* triclinic LiV4O10 (space group P-1, No. 2), element: V: PBEsol+U+V mean U by linear response 6.60 eV, mean V to the ligands by linear response 1.40 eV, d share of the valence-band top by PBEsol+U+V 53 %
* orthorhombic Ga2VO4 (space group Imma, No. 74), element: V: PBEsol+U+V mean U by linear response 6.34 eV, mean V to the ligands by linear response 0.83 eV, d share of the valence-band top by PBEsol+U+V 75 %
* α-Sr2VO4 (space group I4/mmm), element: V: PBEsol+U+V mean U by linear response 6.61 eV, mean V to the ligands by linear response 1.51 eV, d share of the valence-band top by PBEsol+U+V 31 %
* monoclinic Ba2Ti6O13 (space group C2/m, No. 12), element: Ti: PBEsol+U+V mean U by linear response 5.93 eV, mean V to the ligands by linear response 1.24 eV, d share of the valence-band top by PBEsol+U+V 72 %
* orthorhombic Sr2Cu3O5 (space group Cmmm, No. 65), element: Cu: PBEsol+U+V mean U by linear response 9.73 eV, mean V to the ligands by linear response 1.20 eV, d share of the valence-band top by PBEsol+U+V 7 %
* tetragonal NiAs2O4 (space group P4_2/mbc, No. 135), element: Ni: PBEsol+U+V mean U by linear response 8.16 eV, mean V to the ligands by linear response 0.93 eV, d share of the valence-band top by PBEsol+U+V 1 %
* tetragonal RuNbO4 (space group I4_1md, No. 109), element: Ru: PBEsol+U+V mean U by linear response 5.98 eV, mean V to the ligands by linear response 1.33 eV, d share of the valence-band top by PBEsol+U+V 36 %
* orthorhombic Sr2Pr2NiCrO8 (space group Amm2, No. 38), element: Cr: PBEsol+U+V mean U by linear response 6.84 eV, mean V to the ligands by linear response 1.06 eV, d share of the valence-band top by PBEsol+U+V 12 %
* tetragonal Li2VSiO5 (lithium vanadyl silicate) (space group P4/nmm, No. 129), element: V: PBEsol+U+V mean U by linear response 6.09 eV, mean V to the ligands by linear response 1.37 eV, d share of the valence-band top by PBEsol+U+V 0.00 %
* Ruddlesden-Popper Sr3Fe2O6, element: Fe: PBEsol+U+V mean U by linear response 6.28 eV, mean V to the ligands by linear response 1.44 eV, d share of the valence-band top by PBEsol+U+V 14 %
* orthorhombic NaLi2MnO4 (space group Pmn2_1, No. 31), element: Mn: PBEsol+U+V mean U by linear response 6.55 eV, mean V to the ligands by linear response 1.71 eV, d share of the valence-band top by PBEsol+U+V 21 %